(213̄0) 180° domain wall in wurtzite CuI, IDB* wall with one kink per 2.5 unit cells, moving by kink propagation, -3% biaxial strain in the basal plane
functional: r2SCAN+rVV10
remark: not checked against measurements; small changes of the gap are unreliable
computed band gap (of a single domain, on the supercell's k-mesh): 1.72 eV
computed band gap (with the walls, on the supercell's k-mesh): 1.66 eV
VBM shift relative to a single domain: -0.04 eV
CBO relative to a single domain: -0.11 eV

polar orthorhombic (Pca21) ZrO₂ with Ga on 3.12% of the cation sites and Ta on 3.12% of the cation sites, fully relaxed Zr₃₀GaTaO₆₄ supercell, one special quasi-random structure
functional: HSE06 hybrid DFT
remark: not checked against measurements
computed band gap (counting any defect levels): 5.30 eV

MoS₂/MoS₂/WS₂ trilayer (bottom to top) with AbA CaC AcA stacking, anion positions in capital letters, lowest plane first, strained to remove the lattice mismatch
functional: HSE06 on r2SCAN+rVV10 geometries
remark: not checked against measurements
computed band gap: 1.55 eV

wurtzite AlN co-doped with Mg (16.7% of cation sites) and Ti (16.7% of cation sites), fully relaxed Al₃₂Mg₈Ti₈N₄₈ supercell, one special quasi-random structure
functional: HSE06 hybrid DFT
remark: this method missed its lab check
computed band gap (counting any defect levels): 2.84 eV

P42/nmc tetragonal HfO₂, Al on 6.25% of cation sites, compensating O vacancies on 1.56% of O sites, epitaxially strained to the (001) plane of the polar phase at -1% biaxial strain, in its own lowest-energy orientation, single Hf₃₀Al₂O₆₃ SQS
functional: DFT-LDA
remark: not checked against measurements; the tetragonal cell is distorted, and is tetragonal only on average
computed band gap (counting any defect levels): 4.12 eV

monoclinic HfO₂ (P21/c) alloyed with Si at 6.25% of the metal sites, epitaxially strained to the (001) plane of the polar phase at +3% biaxial strain, in its own lowest-energy orientation, single Hf₃₀Si₂O₆₄ SQS
functional: r2SCAN+rVV10
remark: not checked against measurements
computed band gap (counting any defect levels): 4.64 eV

polar Pca2₁ HfO₂ containing Mg on 3.12% of cation sites together with compensating O-site vacancies on 1.56% of O sites, (111) film, in-plane biaxial strain -1%, a single quasi-random Hf₃₁MgO₆₃ configuration, best (lowest) unconstrained path found for reversing P in 32 f.u.
functional: HSE06 on r2SCAN+rVV10 geometries
computed band gap (at the transition state): 5.68 eV

antipolar o-HfO₂ (Pbca) with Ti substituted at 6.25% of the cation sites, epitaxially strained to the (001) plane of the polar phase at -3% biaxial strain, in its own lowest-energy orientation, single Hf₃₀Ti₂O₆₄ SQS
functional: HSE06 on r2SCAN+rVV10 geometries
remark: not checked against measurements
computed band gap (counting any defect levels): 4.74 eV

wurtzite AlN co-doped with Li (16.7% of cation sites) and P (16.7% of cation sites), fully relaxed Al₃₂Li₈P₈N₄₈ supercell, one special quasi-random structure
functional: HSE06 hybrid DFT
remark: this method missed its lab check
computed band gap (counting any defect levels): 1.55 eV

Sc-doped wurtzite AlN with Sc on 50% of cation sites, (0001)-oriented film at +2% biaxial strain, single Al₂₄Sc₂₄N₄₈ special quasirandom structure
functional: r2SCAN+rVV10
remark: the same calculation in HSE06 missed its lab check
computed band gap (counting any defect levels): 1.90 eV

Al,Ce-codoped m-ZrO₂ (P21/c), 6.25% Al and 3.12% Ce per cation site, compensating V_O on 1.56% of O sites, fully relaxed Zr₂₉Al₂CeO₆₃ supercell, one special quasi-random structure
functional: HSE06 on r2SCAN+rVV10 geometries
remark: not checked against measurements
computed band gap (counting any defect levels): 3.93 eV

wurtzite GaN co-doped with Be on 2.08% of cation sites and O on 2.08% of anion sites, fully relaxed Ga₄₇BeN₄₇O supercell, one special quasi-random structure
functional: r2SCAN meta-GGA
remark: the same calculation in HSE06 missed its lab check
computed band gap (counting any defect levels): 2.39 eV